Crystal	Space group	System	Functional	Remark	Result
reaction Al(EtCp)Cl2* → Al(EtCp)Cl* + Cl* on Al-terminated NiAl(100)	-	-	harmonic transition-state theory on rev-vdW-DF2	this method missed its lab check on barriers; an adsorbate's ring lies on the surface, and has nearly left its metal	log10(kf/s⁻¹) at 200 °C 8.9; log10(kf/s⁻¹) at 300 °C 9.4; log10(kf/s⁻¹) at 400 °C 9.8; log10 of the reverse reaction rate per site in s⁻¹ at unit coverages and 300 °C 8.8
Al2O3(1-102) (α phase), fluorinated, with 8.2/nm² terminal and 8.2/nm² bridging F	-	surface O atom (bonded to 3 Al; 2.4 Å below the adsorbate-free surface's top heavy atom) beside reacted HfCl4 (split into Cl3Hf (on F) and Cl (on Al)), surface concentration Γ = 0.82 nm⁻²	r2SCAN ΔSCF on r2SCAN+rVV10 geometries	its lab check passed, but had no case like this; the surface is metastable, as it has a lower form; other products may be lower	O 1s binding energy (referenced to the vacuum level of the adsorbate-free surface, calibrated to one measured line) 539.95 eV; O 1s chemical shift referenced to the substrate's own O 1s line -1.20 eV; initial-state contribution to the O 1s core-level shift relative to the substrate peak -1.55 eV; screening component of the substrate-referenced oxygen 1s binding-energy shift 0.35 eV
layered hexagonal (held flat) GaN with Mg on 25% of the cation sites and Ge on 25% of the cation sites	-	stress-free, one quasi-random Ga24Mg12Ge12N48 cell	DFT (LDA)	not checked against measurements	energy relative to the wurtzite phase 359.3 meV per formula unit
In2O3(111) (bixbyite, clean surface)	-	Cl atom (in Cl3Ti; bonded to Ti; one of 2 alike) of reacted TiCl4 (split into Cl3Ti (on In and O) and Cl (on In)), surface concentration Γ = 0.56 nm⁻²	HSE06 ΔSCF on r2SCAN+rVV10 geometries	its lab check passed, but had no case like this; other products may be lower	Cl 2p3/2 binding energy (referenced to the vacuum level of the adsorbate-free surface, calibrated to one measured line) 203.53 eV
NiCl2/N(CH3)2-covered δ-Ni2Si(100) (b < a < c, Ni-terminated, 3.8 N(CH3)2/nm²)	-	surface cell area 1.05 nm²	rev-vdW-DF2	the surface itself rearranges; the layer rearranges into a higher form than its reference, and a lower one may exist	total net Bader charge summed over the adsorbate atoms -0.94 e; adsorbate-induced work function change 0.28 eV; top harmonic vibrational frequency of the adsorbed species 254 cm⁻¹
elementary step CH2CH* → CH2C* + H* on the Al/Cu-terminated η2-CuAl(001) surface, with cell axes ordered b < c < a	-	-	harmonic transition-state theory on r2SCAN+rVV10//rev-vdW-DF2	the same calculation in rev-vdW-DF2 missed its lab check on barriers	log10(kf/s⁻¹) at 200 °C 0.3; log10(kf/s⁻¹) at 300 °C 2.6; log10(kf/s⁻¹) at 400 °C 4.3; log10 of the reverse reaction rate per site in s⁻¹ at unit coverages and 300 °C 6.7
bare Ir(111) surface	-	band of the C-H stretch of CH3 bonded to N (the lower in wavenumber of 2 such; 2 modes per cell) at the reacting site after the step SiMe3* → SiMe2* + Me* (earlier: SiMe3(NMe2) dissociates at its bond to NMe2), cell area 1.0 nm²	r2SCAN+rVV10	such values missed their lab check in r2SCAN+rVV10; the product may have lower forms	intensity-weighted harmonic frequency ΣI_iω_i/ΣI_i 2840 cm⁻¹; anharmonic wavenumber estimated from a Morse potential 2675 cm⁻¹; vibrational wavenumber in the harmonic approximation with hydrogen exchanged for deuterium 2061 cm⁻¹
Fe_5 on clean rutile TiO2(110)	-	lowest-lying isomer found, unreacted with the support	DFT-PBEsol	the same calculation in r2SCAN+rVV10 missed its lab check; depends on the slab's thickness	island binding energy per atom with respect to well-separated adatoms (> 0 if bound) 0.55 eV; detachment energy of one atom to an isolated adatom 0.70 eV; energy per metal atom referenced to the bulk phase of the metal 1.74 eV; binding energy per atom relative to free atoms (positive = bound) 3.91 eV; E_frag (3 + 2 atoms, fragments adsorbed) 1.67 eV
cubic BAs	F-43m	Be on B's site next to a vacancy of As, charge 0	DFT-r2SCAN	such values missed their lab check, which had only other elements; one k-point can split like atoms by about 0.3 eV	initial-state B 1s core-level binding-energy shift relative to the perfect crystal, averaged over 3 atoms 2.6 Å from the defect center 0.55 eV; initial-state B 1s core-level binding-energy shift relative to the perfect crystal, averaged over 2 atoms 3.6 Å from the defect center -0.19 eV
SiH2Cl* on Co/Si-terminated CoSi(100) bearing 3.2 pre-adsorbed N,N′-dimethylacetamidinate (Me-amd) ligands per nm²	-	1.56 nm² cell, Me-amd: N,N'-dimethylacetamidinate	RPBE//rev-vdW-DF2	the same calculation in rev-vdW-DF2 missed its lab check on clean surfaces; the layer has a lower arrangement that the search missed; the clean surface's cell may differ in width	adsorption energy penalty vs. the clean surface (positive = weaker binding) 1.24 eV
rock salt ZnO with Li on 25% of the cation sites and Al on 25% of the cation sites	-	stress-free, one quasi-random Zn24Li12Al12O48 cell	r2SCAN+rVV10	-	effective number of nearest neighbors of O 5.3; average bond length of O 2.034 Å
(001)Si/Si2N2O structure	-	Si atom (bonded to 1 H at 1.47 Å, 1 O at 1.66 Å and 2 N at 1.70 to 1.71 Å; 2.1 Å from the defect's centre; 3.5 Å into the amorphous Si2N2O from the interface) at an N vacancy (charge 0; spin moment 1 μB; 2.7 Å into the amorphous Si2N2O from the interface) in a stack	PBEsol ΔSCF on HSE06 geometries	atoms' shifts narrowly missed their lab check; one small model of the interface; atoms move off their sites; the frozen core made Si's shifts 12% too large in test molecules; includes this model's interface dipole	initial-state term of the Si 2p XPS chemical shift, measured from the mean peak position within the Si layer of the defect-free model 0.70 eV; total minus initial-state Si 2p binding energy shift, both relative to the interior average of the defect-free Si 1.54 eV
wurtzite GaN	P63mc	F on N's site next to Mn on Ga's site, charge +1, spin 5/2, about Cs symmetry, nucleus: Ga with 4 N at 1.90 to 1.96 Å, 3.24 Å from the atom with the most spin	DFT-HSE06	the isotropic part lacks core polarization	⁶⁹Ga isotropic hyperfine coupling 9.31 MHz; b(⁶⁹Ga) (axial hf term, A∥ = a + 2b) 0.75 MHz
bare rutile SnO2(110)	-	ordered monolayer of C6H6O (R-OH → RO* + H*, R = phenyl, H* on a surface anion), 3.11 molecules per nm², 2 per cell	rev-vdW-DF2	this kind of calculation missed its lab check; sensitive to the slab's thickness; such changes were mostly too negative	ΔΦ (vacuum level shift, no band bending) -1.24 eV
tantalum mononitride	P-6m2	Ir in solid solution, chemical-potential range limited by precipitation of the pure elements or by vacancies forming spontaneously, without other compounds as competing phases	optB86b-vdW on r2SCAN geometries	the same calculation in r2SCAN missed its lab check; may not be converged with the cell's size; this route is in doubt	Ta-rich equilibrium activation enthalpy of diffusion via V_Ta, with its most stable site as the zero of energy 5.99 eV; Q (V_Ta mechanism, equilibrium, N-rich, from the most stable site) 3.32 eV
trimethylsilylated amorphous SiO2 (2.1 OSiMe3 and 2.1 OH per nm²)	-	one impact of a neutral 25 eV Ar atom, normally incident, aimed 1.65 Å from H at height 1.5 Å and 0.92 Å from O at depth 1.2 Å, substrate temperature 0 K, depths relative to the highest substrate atom, negative above it	r2SCAN molecular dynamics	the total energy wasn't well conserved; one trajectory, not a mean; a learned potential made the glass	projectile kinetic energy at 37.4 fs 17.49 eV; projectile kinetic energy at 40 fs 14.88 eV; projectile kinetic energy at 77 fs 5.50 eV; projectile kinetic energy at 136.3 fs 2.45 eV; projectile kinetic energy at 225 fs 1.14 eV; projectile kinetic energy at 330.9 fs 0.79 eV
Al2 Y1	Fd-3m	vacancy–O complex (V_Al–O_i)	RPBE	not checked against measurements	formation energy relative to the most stable O site in the extreme Al-rich limit, where a native defect has zero formation energy 1.80 eV; formation energy relative to the most stable O site in the extreme Y-rich limit, where a native defect has zero formation energy 0.63 eV; formation energy relative to the most stable O site, at the midpoint of the chemical potential range 1.22 eV
interstitial O in amorphous InGaZnO4	-	at a site where it rests at charge 0 as a peroxide ion, with O bonded to Ga at 2.05 Å, and O bonded to In at 2.15 Å, In at 2.21 Å, In at 2.65 Å	HISS	a learned potential made the glass; not checked against measurements, and a related check on crystals missed; a single hole may be bound too weakly; one site in one model; includes a lasting rearrangement of the glass	U_eff -1.01 eV
monoclinic hafnium dioxide	-	H–Ta complex (H_i–Ta_Hf), charge -1, C1 symmetry, local vibrational mode: the highest of 3, mainly a stretch of Ta-H	DFT-r2SCAN	-	harmonic frequency shift on replacing the defect's hydrogen with deuterium -510.8 cm⁻¹; ν(H)/ν(D) (harmonic, H → D at the defect) 1.406
missing Ge atom close to the Al2O3/Ge(001) heterointerface	-	Al2O3/Ge(001) interface 1 at the upper face of the Ge, 4.7 Å deep in Ge, site with Ge coordination number 4	DFT-HSE06	one site in one model; this method missed its lab check	A_iso(73Ge) of the atom with the highest spin population, q = -3 -108.6 MHz
As vacancy close to the interface between Al2O3 and the cation-terminated (001) surface of In0.5Ga0.5As	-	7.9 Å into the In0.5Ga0.5As from interface 1, the upper cation-terminated (001) face of In0.5Ga0.5As against Al2O3, at a site bonded to 2 Ga + 2 In, Fermi level at the VBM of In0.5Ga0.5As, against grey As	HISS	one site in one model; the defect moves or rebonds away from this site; not converged with the cell's size; not checked against measurements	formation energy of the defect with charge q = -3 6.88 eV
fluorine-on-oxygen substitutional defect in amorphous indium-gallium-zinc oxide (In:Ga:Zn molar ratio of 3:2:1)	-	fourfold-coordinated O site, originally 1.87 Å from Ga, 2.04 and 2.09 Å from two Zn, 2.10 Å from In	DFT-r2SCAN	a learned potential made the glass; not checked against measurements; one site in one model; includes a lasting rearrangement of the glass	Fermi level, counted upwards from the conduction band minimum, at which the ion takes two electrons and parts into a neutral O vacancy and a distant ion (charge +1) 0.88 eV
amorphous oxide of Ga and Zn in the atomic ratio 5:1	-	O atom (neighbours Ga at 1.82 Å (which has 4 O), Ga at 1.83 Å (4 O), Zn at 2.02 Å (5 O)), defect-free, melt-quenched sample 3, broadened by 1 eV, energy scale aligned to the experimental peak of ZnO	r2SCAN with a full core hole	not checked against measurements; a learned potential made the glass	absorption cross-section at the only O K-edge peak 1.35 Mb
otherwise clean GaN(10-10), one Al in the nearest like top site (not bonded to the site)	-	reaction NH3(g) + CH3* → NH2* + CH4(g) (exchange with a surface group; the molecule's H atom bonds to the surface group's C atom, and the rest of the molecule stays on the surface) at a surface Ga atom, neighbouring N site occupied by H, cell area 1.32 nm²	r2SCAN+rVV10	-	Bader charge of the reacting Ga atom at the transition state 1.66 e; Bader charge of the reacting C atom at the transition state -0.40 e; Bader charge of the reacting N atom at the transition state -1.46 e; Bader charge of the reacting H atom at the transition state 0.32 e
otherwise H-terminated Si(001)-(2×1)	-	reaction H2Se(g) → SeH* + H* (dissociative adsorption) at neighbouring atoms of two dimers in one row (bare Si and bare Si), 2.36 nm² surface cell	r2SCAN+rVV10	-	product-state bond length of the newly formed Se–Si bond 2.30 Å; product-state bond length of the newly formed H–Si bond 1.49 Å
HBr* dissociation to Br* + H* on Br-precovered (7.2 nm⁻²) Al-terminated Al3Ta(110)	-	surface cell area 1.4 nm²	rev-vdW-DF2	this method missed its lab check on clean surfaces' barriers; the layer has a lower arrangement that the search missed; the surface itself rearranges; may include a further rebuilding of the surface; any barrier to entering the layer is left out; the saddle is mainly another motion than the bond's breaking	transition-state level on the energy profile, with the gas-phase reactant as zero 0.07 eV
Si–N bond-breaking reaction of the SiCN model cluster Si(CH3)2(NH2)-NHSiH3 with HF and H3PO4 in water	-	associative route in 1 M pre-associated etchant with 3 extra explicit solvent waters	ωB97M-V/SMD//B3LYP-D4	this method missed its lab check; the vibrations don't confirm a saddle	relative Gibbs energy of TS3 (Si-N scission, 25 °C, separated reactants = 0) -29.8 kJ/mol
polar orthorhombic ZrO2 (space group 29) with cation-site Sc at 12.5% and compensating O vacancies on 3.12% of the O sublattice	-	in-plane cell vectors of the polar phase's (001) plane scaled by -2% biaxial strain, own orientation of lowest energy, one special quasi-random Zr28Sc4O62 cell	r2SCAN+rVV10	not checked against measurements; the polar phase is strongly distorted	film energy relative to the polar orthorhombic phase (Pca2_1) film -24.3 meV per formula unit
the transition state of the gas-phase addition Nb((CH3)3CN)(N(CH3)2)3 + SiH2Cl2 → Nb(SiH2ClNC(CH3)3)(N(CH3)2)3Cl	-	singlet path	ωB97X-D3(BJ)	-	r(Si–Cl) for the bond being broken 2.39 Å; Si–Cl Mayer BO (bond being broken) 0.64; length of the forming Nb–Cl bond 3.44 Å; MBO(Nb···Cl) for the bond being formed 0.22; length of the forming Si–N bond 1.79 Å; MBO(Si···N) for the bond being formed 0.84
single Hf atom on freestanding 1H-WSe2 monolayer with two adjacent Se column vacancies (four Se atoms missing)	-	at its adsorption site	r2SCAN+rVV10	-	Bader partial charge of hafnium 1.21 e; atomic moment of hafnium by Hirshfeld analysis 0.00 Bohr magnetons; total spin magnetic moment 0.0 Bohr magnetons; nearest-neighbor Hf–W distance 2.65 Å; nearest-neighbor Hf–Se distance 2.73 Å
β-gallia	C2/m	S–Be complex (S_O–Be_Ga), lowest formation energy configuration for each q	DD-r2SCAN	not checked against measurements	minimum eigenvalue of the elastic dipole tensor P(q = +3), electron chemical potential at the VBM (positive for a defect that expands the host) 2.0 eV; intermediate principal value of the elastic dipole tensor (positive = expansive) for charge state +3, Fermi level at the VBM 9.1 eV; elastic dipole tensor, max. principal value (q = +3, EF at VBM, > 0 for expansion) 31.2 eV
amorphous In-Ga-Zn oxide (In:Ga:Zn = 4:1:1)	-	O atom (bonded to 3 In and 1 Zn; 2.71 Å from the defect) at an O vacancy (charge 0; the missing O was bonded to 3 In and 2 Zn; nearest metals In at 1.5 Å, In at 2.3 Å, In at 2.4 Å, Zn at 2.4 Å and Zn at 2.5 Å)	DFT-r2SCAN	such values missed their lab check; a learned potential made the glass	C_Q(¹⁷O) -1.95 MHz; EFG tensor asymmetry 0.81